First-principles data

trigonal LiAg$_2$ in P$\bar{3}$m1 by DFT (PBE) → minimum optical phonon frequency ω$_{min}$ at the Γ point (imaginary modes negative) 51.91 cm⁻¹
tetragonal Ba$_2$RuPbO$_6$ in P4/mmm by MACE-MPA-0 (machine-learned potential) → minimum optical phonon frequency ω$_{min}$ at the Γ point (imaginary modes negative) -66.19 cm⁻¹
cubic Na$_2$Cd$_3$Te$_4$ in P$\bar{4}$3m by PBE+D3(BJ) → minimum optical phonon frequency ω$_{min}$ at the Γ point (imaginary modes negative) 25.56 cm⁻¹
tetragonal KMgSb in P4/nmm, -1% equibiaxial strain in (001) by DFT (PBE) → minimum optical phonon frequency ω$_{min}$ at the Γ point (imaginary modes negative) 73.70 cm⁻¹
rhombohedral MgSiN$_2$ in R3m by PET-OMAD-S (machine-learned potential) → minimum optical phonon frequency ω$_{min}$ at the Γ point (imaginary modes negative) 186.1 cm⁻¹
B2 TiZn, +1.6% (001) biaxial strain, out-of-plane dimension fixed by DFT (PBEsol) → minimum optical phonon frequency ω$_{min}$ at the Γ point (imaginary modes negative) 217.2 cm⁻¹
SrSi2 in P4132, +0.75% biaxial strain in the (001) plane by DFT (PBEsol) → minimum optical phonon frequency ω$_{min}$ at the Γ point (imaginary modes negative) 61.76 cm⁻¹
rhombohedral SnSiO$_3$ in R32 by SevenNet-0 (machine-learned potential) → minimum optical phonon frequency ω$_{min}$ at the Γ point (imaginary modes negative) -98.46 cm⁻¹
Ba2ZrNbO6 in P4/mmm by MACE-MPA-0 (machine-learned potential) → minimum optical phonon frequency ω$_{min}$ at the Γ point (imaginary modes negative) 72.60 cm⁻¹
CaPbTi2O6 in I4mm by DFT (PBE) → minimum optical phonon frequency ω$_{min}$ at the Γ point (imaginary modes negative) -51.42 cm⁻¹, average electronic part of the relative permittivity 5.541, n$_∞$ (orientational average) 2.354, birefringence Δn (n$_e$ − n$_o$) -0.114
hexagonal TaNbP$_2$ in P$\bar{6}$m2, at 4 gigapascals by r2SCAN meta-GGA → minimum optical phonon frequency ω$_{min}$ at the Γ point (imaginary modes negative) 191.3 cm⁻¹
hexagonal diamond Si by DFT (PBE) → minimum optical phonon frequency ω$_{min}$ at the Γ point (imaginary modes negative) 102.4 cm⁻¹
trigonal HfSnS$_2$Se$_2$ in P3m1, -1.5% equibiaxial strain in (0001) by PBE+D3(BJ) → minimum optical phonon frequency ω$_{min}$ at the Γ point (imaginary modes negative) 23.85 cm⁻¹
hcp Ru by optB88-vdW → minimum optical phonon frequency ω$_{min}$ at the Γ point (imaginary modes negative) 186.1 cm⁻¹
trigonal YSc$_2$N$_3$ in P$\bar{3}$m1 by PET-MAD-S 1.6+D3(BJ) (machine-learned potential) → minimum optical phonon frequency ω$_{min}$ at the Γ point (imaginary modes negative) 152.4 cm⁻¹
wurtzite ZnSe in P6$_3$mc, +2.4% (10$\bar{1}$0) biaxial strain, out-of-plane dimension fixed by Stillinger-Weber (force field) → minimum optical phonon frequency ω$_{min}$ at the Γ point (imaginary modes negative) 84.14 cm⁻¹
rhombohedral MgReAs$_2$ in R3m by PET-OMAD-S (machine-learned potential) → minimum optical phonon frequency ω$_{min}$ at the Γ point (imaginary modes negative) 54.10 cm⁻¹
Li2ScAlO4 in P-3m1 by r2SCAN meta-GGA → minimum optical phonon frequency ω$_{min}$ at the Γ point (imaginary modes negative) -190.8 cm⁻¹
D019 Ti$_3$Al by r2SCAN meta-GGA → minimum optical phonon frequency ω$_{min}$ at the Γ point (imaginary modes negative) 155.2 cm⁻¹
orthorhombic SiGe in Pmma, -3% equibiaxial strain in (010) by DFT (PBEsol) → minimum optical phonon frequency ω$_{min}$ at the Γ point (imaginary modes negative) 85.86 cm⁻¹
hexagonal InTe in P6$_3$/mmc by PET-OMAD-S+D3(BJ) (machine-learned potential) → minimum optical phonon frequency ω$_{min}$ at the Γ point (imaginary modes negative) 20.50 cm⁻¹
hexagonal Al$_3$Ge in P6$_3$/mmc by DFT (PBE) → minimum optical phonon frequency ω$_{min}$ at the Γ point (imaginary modes negative) 60.94 cm⁻¹
GaAlN2 in P3m1, -0.75% uniaxial strain along [0001] by DFT (PBE) → minimum optical phonon frequency ω$_{min}$ at the Γ point (imaginary modes negative) 182.6 cm⁻¹
cubic GeSiO$_4$ in F$\bar{4}$3m, at 5 gigapascals by DFT (PBE) → minimum optical phonon frequency ω$_{min}$ at the Γ point (imaginary modes negative) -172.4 cm⁻¹
trigonal BaMg$_2$Bi$_2$ in P$\bar{3}$m1 by DFT (PBE) → minimum optical phonon frequency ω$_{min}$ at the Γ point (imaginary modes negative) 48.67 cm⁻¹
TlBr, sheet, +1.6% biaxial strain in its plane by PET-OMAD-S (machine-learned potential) → minimum optical phonon frequency ω$_{min}$ at the Γ point (imaginary modes negative) 19.24 cm⁻¹
HgZnSe2 in P3m1 by PBE+D3(BJ) → minimum optical phonon frequency ω$_{min}$ at the Γ point (imaginary modes negative) 24.66 cm⁻¹
2H-SnS$_2$ in P$\bar{3}$m1, +1.6% equibiaxial strain in (0001) by PBE+D3(BJ) → minimum optical phonon frequency ω$_{min}$ at the Γ point (imaginary modes negative) 194.0 cm⁻¹, average electronic part of the relative permittivity 8.360 [measured: unstrained SnS2 (P-3m1): electronic permittivity 7.6 (in the basal plane, infrared reflectivity)]
tetragonal CdHgSe$_2$ in P$\bar{4}$m2, -1.5% equibiaxial strain in (001) by DFT-LDA → minimum optical phonon frequency ω$_{min}$ at the Γ point (imaginary modes negative) 22.25 cm⁻¹
hexagonal TaWCo$_6$ in P$\bar{6}$m2 by EAM (force field) → minimum optical phonon frequency ω$_{min}$ at the Γ point (imaginary modes negative) 41.45 cm⁻¹
hexagonal FeP in P6$_3$/mmc by DFT (PBEsol) → minimum optical phonon frequency ω$_{min}$ at the Γ point (imaginary modes negative) 153.9 cm⁻¹
tetragonal Zr$_2$CN in P4/mmm by r2SCAN meta-GGA → minimum optical phonon frequency ω$_{min}$ at the Γ point (imaginary modes negative) 212.5 cm⁻¹